formula; space group; system; theory; result
monoclinic B8 Cr1 Fe1; P2/m; under uniaxial strain of +1.5% in the [100] direction; MACE-MPA-0 (machine-learned potential); atomic volume 7 Å³ per atom
Sn2Mo2Se7Te; Pm; -; PBE+D3(BJ); density of electronic states g(E) within roughly 0.4 eV on either side of the Fermi level 0.255 states/eV per atom
rhombohedral zinc silicon nitride; R3m; -; DFT-PBE; conduction-band effective mass 0.20 m_0
monoclinic Ge6 Pb1 Sn1; Pm; biaxial ε_∥ = -1%, (100) plane; MACE-MPA-0 (machine-learned potential); atomic volume 27 Å³ per atom
Sr4P3; I-43d; -; PET-OMat-S (machine-learned potential); "shear modulus (VRH average) 19.12 GPa; modulus of elasticity (Hill average) 49.16 GPa; second-order elastic constant C11 78.98 GPa; second-order elastic constant C12 17.77 GPa; second-order elastic constant C44 13.82 GPa"
Ge8S2Se5Te; Pm; -; rev-vdW-DF2; "lattice parameter a 8.758 angstrom; lattice constant b 3.892 angstrom; length of lattice vector c 11.07 angstrom; ρ 5.138 g/cm3; average nearest-neighbour interatomic distance 2.551 angstrom; β angle of the conventional unit cell 90.40 °"
rhombohedral In1 N5 Sc4; R-3m; -; PET-OMat-S (machine-learned potential); "shear modulus (VRH average) 124.4 GPa; modulus of elasticity (Hill average) 305.3 GPa; second-order elastic constant C11 376.7 GPa; second-order elastic constant C12 100.3 GPa; second-order elastic constant C13 88.23 GPa; second-order elastic constant C33 372.0 GPa"
Ge1 Mg1 O4 Sn2; -; 2D sheet; r2SCAN+rVV10; calculated E_g^dir 2.710 eV